Computed values

- CuK2O2, (110) slab, roughly 11 angstroms thick, using the ordered phase's crystallographic axes, outermost copper atoms replaced by cobalt: r2SCAN largest on-site spin moment 2.330 μB
- Pt2MnTa in P4/mmm: PBEsol largest on-site spin moment 2.392 μB